## stack of two oppositely oriented ZrSe2 monolayers halfway between the AbC AcB and AbC BaC arrangements, under -2% biaxial strain, stacking listed bottom to top, anions in uppercase
HSE06-D3(BJ) on r2SCAN+rVV10 geometries results
remark: not checked against measurements; sensitive to the layer spacing, which this method didn't relax
total energy relative to the AbC AcB stacking: 20.32 meV per unit cell

## stack of two oppositely oriented SnS2 monolayers halfway between the AbC AcB and AbC BaC arrangements, under +4% biaxial strain, stacking listed bottom to top, anions in uppercase
rev-vdW-DF2 results
remark: not checked against measurements; sensitive to the choice of valence shells
total energy relative to the AbC AcB stacking: 26.13 meV per unit cell
perpendicular distance between facing atomic planes of neighbouring layers: 2.988 Å

## an antiparallel bilayer of SnSe2 with its upper layer shifted 5/12 of the cell's long diagonal from AbC CbA stacking, at -4% biaxial strain, sites lettered from the bottom, anions in capitals, AbC AcB is at 1/3
r2SCAN+rVV10 results
remark: not checked against measurements
total energy relative to the AbC AcB stacking: 8.36 meV per unit cell
perpendicular distance between facing atomic planes of neighbouring layers: 3.259 Å
electrostatic potential offset between vacuum plateaus (top minus bottom): 6.0 mV

## stack of two oppositely oriented PtS2 monolayers halfway between the AbC AcB and AbC BaC arrangements, under -2% biaxial strain, stacking listed bottom to top, anions in uppercase
DFT (LDA) results
remark: not checked against measurements
total energy relative to the AbC AcB stacking: 27.30 meV per unit cell
perpendicular distance between facing atomic planes of neighbouring layers: 2.859 Å